1. BaTiO3 (Amm2), +4.5% uniaxial strain along [100]: GLLB-SC hole mass (harmonic mean over directions) 1.410 m_e
2. InGa5P6 (Cm, monoclinic): PBE+rVV10L hole mass (harmonic mean over directions) 0.190 m_e
3. ordered Sn0.25Si0.75O2 (P-4m2, tetragonal): DFT (PBEsol) (remark: doubtful) hole mass (harmonic mean over directions) 2.264 m_e
4. Sr2OCl2 (Cmmm, orthorhombic): DFT (r2SCAN) (remark: doubtful) hole mass (harmonic mean over directions) 2.258 m_e
5. Pb3Ti2SiO9 (P4/mmm), at 10 GPa: DFT (PBEsol) hole mass (harmonic mean over directions) 0.379 m_e
6. Cs2Ge2Cl3I3 (P-4m2): DFT (r2SCAN) hole mass (harmonic mean over directions) 0.048 m_e
7. Li2PbTiO4 (I-4m2), at 4 GPa: DFT (PBE) (remark: doubtful: the gap is so narrow that the bands may be inverted) hole mass (harmonic mean over directions) 0.691 m_e
8. BaSrHf2O6 (P4/mmm), +1% uniaxial strain along [001]: SCAN hole mass (harmonic mean over directions) 1.276 m_e, energy relative to the unstrained cell 1.290 meV/atom, uniaxial stress, positive in tension 3.160 GPa
9. zinc blende GaN (F-43m, cubic), +2% (110) biaxial strain: DFT (PBEsol) hole mass (harmonic mean over directions) 0.329 m_e, energy relative to the unstrained cell 11.07 meV/atom, mean in-plane stress, positive in tension 7.756 GPa; vs experiment: unstrained GaN (zincblende, wurtzite): hole mass = 0.6 m_e (300 K)
10. AuAsP2Se7 (C2, monoclinic): r²SCAN+rVV10 (remark: doubtful) hole mass (harmonic mean over directions) 0.877 m_e
11. AlBNAs (P-6m2): PBE+D3(BJ) hole mass (harmonic mean over directions) 0.154 m_e
12. HgZn5Se6 (Pm, monoclinic), +1% (001) biaxial strain: DFT (PBEsol) hole mass (harmonic mean over directions) 0.169 m_e, energy relative to the unstrained cell 1.534 meV/atom, mean in-plane stress, positive in tension 1.158 GPa
13. AgZn2GaO4 (P2/m, monoclinic), P = 2 GPa: PBE+D3 hole mass (harmonic mean over directions) 0.674 m_e
14. HfO2 (P42/nmc, tetragonal), -3.6% (100) biaxial strain: DFT (PBE) (remark: doubtful) hole mass (harmonic mean over directions) 2.953 m_e
15. B1 LiCl, +2.4% (110) biaxial strain: DFT (PBE) (remark: doubtful) hole mass (harmonic mean over directions) 1.180 m_e
16. LiZnF3 (Pnma, orthorhombic): DFT (r2SCAN) (remark: doubtful) hole mass (harmonic mean over directions) 2.157 m_e
17. ordered Cd0.5Zn0.5S (P-4m2, tetragonal): GLLB-SC hole mass (harmonic mean over directions) 0.397 m_e
18. ordered Sn0.2Si0.8C (P3m1, trigonal), uniaxially strained by -2% along [1-100]: GFN1-xTB (tight binding) hole mass (harmonic mean over directions) 1.111 m_e, energy relative to the unstrained cell 5.128 meV/atom, uniaxial stress, positive in tension -7.065 GPa
19. N-phase NaNbO3, uniaxially strained by -0.75% along [0001]: DFT (PBE) (remark: doubtful) hole mass (harmonic mean over directions) 3.003 m_e
20. YInSi2O7 (C2, monoclinic): DFT (PBEsol) hole mass (harmonic mean over directions) 2.357 m_e
21. willemite-II Si3N4, uniaxially strained by +0.8% along [001]: DFT (PBEsol) (remark: doubtful) hole mass (harmonic mean over directions) 1.293 m_e
22. Li2PNbS6 (R3, rhombohedral), uniaxially strained by -1% along [1-100]: optB88-vdW (remark: doubtful) hole mass (harmonic mean over directions) 0.997 m_e
23. Mg3CdHgSSe4 (Pm): DFT (PBE) hole mass (harmonic mean over directions) 0.284 m_e
24. ordered Ge0.2Si0.8C (I-4m2, tetragonal), uniaxially strained by -1.2% along [110]: r²SCAN+D3(BJ) hole mass (harmonic mean over directions) 0.455 m_e, energy relative to the unstrained cell 1.590 meV/atom, uniaxial stress, positive in tension -3.988 GPa